Simulation summary

PBE0-D3(BJ) predicts that the gas-phase reaction CH3C(CH2)NCH2 → CH2CNCH2 + CH3 (remark: not checked against measurements) has a reaction enthalpy at 298 K of 346.3 kJ/mol and a reaction entropy at 298 K and 1 bar of 168 J/(mol K).

ωB97M-V//PBE0-D3(BJ) predicts that the gas-phase reaction InH2(NEtMe) → InH + HNEtMe (remark: not checked against measurements) has a reaction enthalpy at 298 K of 23.5 kJ/mol, a Gibbs energy of reaction at 298 K and 1 bar of -20 kJ/mol, a Gibbs energy of reaction at 500 K and 1 bar of -49 kJ/mol and a Gibbs energy of reaction at 700 K and 1 bar of -77 kJ/mol.

PW6B95-D3(BJ)//ωB97X-D3(BJ) predicts that the gas-phase ligand exchange CoCp2 + AlCl3 → CoCpCl + AlCpCl2 (remark: not checked against measurements) has a reaction enthalpy at 298 K of 47.5 kJ/mol.

PBE0-D3(BJ)//ωB97X-D3(BJ) gives the vapor-phase ligand metathesis of CoCl2 with Al(CH3)3 giving Co(CH3)Cl and Al(CH3)2Cl (remark: not checked against measurements) a reaction enthalpy at 298 K of -10.9 kJ/mol.

ωB97M-V//PBE0-D3(BJ) gives the gas-phase reaction Ti(N(CH3)2)2Cl2 → TiH(N(CH3)2)Cl2 + CH3NCH2 (remark: not checked against measurements) a reaction enthalpy at 298 K of 213.2 kJ/mol.

r2SCAN-D4//ωB97X-D3(BJ) gives the gas-phase ligand exchange Si(CH3)4 + SiH2Cl2 → SiCl(CH3)3 + SiH2ClCH3 (remark: not checked against measurements) a reaction enthalpy at 298 K of -26.9 kJ/mol.

ωB97M-V//ωB97X-D3(BJ) gives the gas-phase formation of Hf(SiH3)F3 and HF from HfF4 and SiH4 by silylation (remark: not checked against measurements) a reaction enthalpy at 298 K of 222.0 kJ/mol, a Gibbs energy of reaction at 100 °C and 1 bar of 214.0 kJ/mol, a Gibbs energy of reaction at 200 °C and 1 bar of 212.1 kJ/mol, a Gibbs energy of reaction at 300 °C and 1 bar of 210.0 kJ/mol and a Gibbs energy of reaction at 400 °C and 1 bar of 207.9 kJ/mol.

ωB97M-V//ωB97X-D3(BJ) gives the gas-phase reaction SiCl3(CH2CH2CH3) + Si(CH3)(OSiH3)3 → SiCl2(CH3)(CH2CH2CH3) + SiCl(OSiH3)3 (second reactant: a molecular model of a methyl; surface modeled: a low-k organosilicate) (remark: not checked against measurements) a reaction enthalpy at 298 K of -5.4 kJ/mol, a Gibbs energy of reaction at 100 °C and 1 bar of -14.2 kJ/mol, a Gibbs energy of reaction at 200 °C and 1 bar of -15.8 kJ/mol, a Gibbs energy of reaction at 300 °C and 1 bar of -17.3 kJ/mol and a Gibbs energy of reaction at 400 °C and 1 bar of -18.7 kJ/mol.

rev-vdW-DF2//PBE0-D3(BJ) gives the gas-phase reaction Al(iPr-amd)I2 → Al(CH3)I2 + CH3CH(CH3)NCNCH(CH3)CH3 (iPr-amd: N,N'-diisopropylacetamidinate) (remark: not checked against measurements) a reaction enthalpy at 298 K of 261.2 kJ/mol.

ωB97M-V//ωB97X-D3(BJ) gives the gas-phase insertion TiCl4 + SiH2 → Ti(SiH2Cl)Cl3 (remark: this method missed its lab check on transition metals' reaction enthalpies) a reaction enthalpy at 298 K of -163.3 kJ/mol, a Gibbs energy of reaction at 100 °C and 1 bar of -112.8 kJ/mol, a Gibbs energy of reaction at 200 °C and 1 bar of -98.0 kJ/mol, a Gibbs energy of reaction at 300 °C and 1 bar of -83.0 kJ/mol and a Gibbs energy of reaction at 400 °C and 1 bar of -68.1 kJ/mol.

ωB97M(2)//PBE0-D3(BJ) predicts that the gas-phase reaction SiBr2(CH3)2 → SiBr(CH3)2 + Br (remark: not checked against measurements) has a reaction enthalpy at 298 K of 407.7 kJ/mol.

r2SCAN-D4//PBE0-D3(BJ) predicts that the gas-phase reaction GaI3 + H2O → GaI2(OH) + HI (remark: not checked against measurements) has a reaction enthalpy at 298 K of 64.7 kJ/mol.

ωB97M-V//PBE0-D3(BJ) predicts that the gas-phase reaction RhO2 → Rh + O2 (remark: not checked against measurements; unsure, as CCSD(T) disagrees; spin-contaminated; spin-orbit coupling is treated only roughly; a ground state's spin is unsure) has a reaction enthalpy at 298 K of 244.9 kJ/mol.

PBE0-D3(BJ) gives the gas-phase reaction Al(CH3CH(CH2)CH3)2(CH3) → Al(CH3CH(CH2)CH3)(CH3) + CH3CH(CH2)CH3 (remark: not checked against measurements) a reaction enthalpy at 298 K of 310.8 kJ/mol and a reaction entropy at 298 K and 1 bar of 195 J/(mol K).

ωB97M(2)//PBE0-D3(BJ) predicts that the gas-phase reaction P(vinyl)3 → PH(vinyl)2 + C2H2 (remark: not checked against measurements) has a reaction enthalpy at 298 K of 162.3 kJ/mol.

CCSD(T)//PBE0-D3(BJ) gives the gas-phase reaction SiH3(SMe) → SiH2 + MeSH (remark: not checked against measurements) a reaction enthalpy at 298 K of 274.4 kJ/mol.